compound; case; method; remark; energy of the transition state relative to the gas-phase reactant [eV]
the reaction CH3OH* → CH2OH* + H* on Ru(0001) precovered with 1.3 dmbd per nm²; 1.59 nm² cell, dmbd: 2,3-dimethylbutadiene; r2SCAN+rVV10//rev-vdW-DF2; "the same calculation in rev-vdW-DF2 missed its lab check on clean surfaces' barriers; any barrier to entering the layer is left out"; -0.09
Si2H6* → 2 SiH3* on Br-precovered Mo(110) (3.6 Br/nm²); periodic surface cell of 1.12 square nanometres; rev-vdW-DF2; "this method missed its lab check on clean surfaces' barriers; the barrier may be far too high, as the path may not begin at the reactant's lowest pose; only an estimate, as no saddle converged"; -3.40
reaction Rh(C2H4)2(acac)* → Rh(C2H4)2* + acac* on Rh(111) precovered with 1.3 acac per nm²; 1.57 nm² cell, acac: acetylacetonate; rev-vdW-DF2; "this method missed its lab check on clean surfaces' barriers; any barrier to entering the layer is left out"; -1.74
reaction CH3CH2OH* → CH3CH2O* + H* on Ir(111) precovered with 1.9 hfac per nm²; 1.61 nm² cell, hfac: hexafluoroacetylacetonate; optB88-vdW//rev-vdW-DF2; "the same calculation in rev-vdW-DF2 missed its lab check on clean surfaces' barriers; any barrier to entering the layer is left out"; -0.16